According to SevenNet-l3i5 (machine-learned potential), CdCu2GeTe4 [I-4] (-1.5% biaxial strain parallel to (001)) has a strain energy per atom of 1.900 meV/atom and a half-trace of the in-plane stress tensor (compression negative) of -0.691 GPa. According to DFT-r2SCAN, BiAgSiSe4 [I-4] (same cell size and shape as AgInSiSe4) has a mean nearest-neighbour (NN) spacing of 2.412 angstrom and an avg. NN distance at the Bi site (4 neighbors) of 2.823 angstrom. At the DFT-PBEsol level, Sn2CdNa6 [C2/m] shows a mean atomic volume of 28.4 A^3/atom. According to DFT-r2SCAN, GaAlBAs3 [Cm] has a bulk elastic modulus of 88 GPa.